bare Mo(110) slab, C atom (bonded to 3 H and S) of intact adsorbed MeSH, coverage 0.89 × 10¹⁴ cm⁻²
functional: r²SCAN ΔSCF on r²SCAN+rVV10 geometries
remark: not checked against measurements; at best metastable, as a reacted form is lower
core-level C 1s binding-energy shift (relative to C bonded to 3 H and S in gaseous MeSH, after adding the adsorbate-free surface's work function): -1.88 eV
initial-state part of the C 1s shift (relative to C bonded to 3 H and S in gaseous MeSH, after adding the adsorbate-free surface's work function): 1.17 eV
final-state (screening) part of the C 1s shift (relative to C bonded to 3 H and S in gaseous MeSH, after adding the adsorbate-free surface's work function): -3.05 eV